ZrC₂ (P6/mmm, No. 191) by PET-OMat-S (machine-learned potential) -> cell volume per atom 10.0 Å^3/atom
BeZnS2 (P3m1) by PET-OMAD-S (machine-learned potential) -> cell volume per atom 16.7 Å^3/atom